Computed values

With r2SCAN meta-GGA, we obtain for ScFe2SiC (Cmcm) a largest atom-resolved magnetic moment of 1.62 μ_B, a volume magnetization μ0M of 0.00 T, an abs((N_↑ − N_↓)/(N_↑ + N_↓)) at EF of 0.00 % and an energy advantage of parallel spin alignment over the best alternative arrangement of -81 meV per magnetic atom.

Calculations on MgTi4S8 (F-43m) with r2SCAN meta-GGA (remark: the magnetic order is undecided) yield a largest atom-resolved magnetic moment of 0.34 μ_B, a volume magnetization μ0M of 0.00 T, an abs((N_↑ − N_↓)/(N_↑ + N_↓)) at EF of 0.00 % and an energy advantage of parallel spin alignment over the best alternative arrangement of -2 meV per magnetic atom.

Calculations on Zr2Fe3Ni (P-43m) with r2SCAN meta-GGA yield a largest atom-resolved magnetic moment of 2.49 μ_B, a volume magnetization μ0M of 0.69 T, an abs((N_↑ − N_↓)/(N_↑ + N_↓)) at EF of 24 % and an energy advantage of parallel spin alignment over the best alternative arrangement of 57 meV per magnetic atom.

With r2SCAN meta-GGA, we obtain for Mo12FeSi3 (Pmmm) a largest atom-resolved magnetic moment of 2.89 μ_B, a volume magnetization μ0M of 0.00 T, an abs((N_↑ − N_↓)/(N_↑ + N_↓)) at EF of 0.00 % and an energy advantage of parallel spin alignment over the best alternative arrangement of -118 meV per magnetic atom.